Calculated properties

HSE06 hybrid DFT gives NaZnH3 in C2/c, no. 15 a calculated bandgap of 4.38 eV. r²SCAN+U predicts that Mn2MoF7 in C2 has a formation enthalpy of -2.81 eV per atom.